Si5Ge3Sn2 (Cm), neutral Sn vacancy (next to 4 Ge), 30-atom cell
functional: r2SCAN
mean outward NN displacement Δr around the defect: -0.365 Å
largest host-atom relaxation distance: 0.537 Å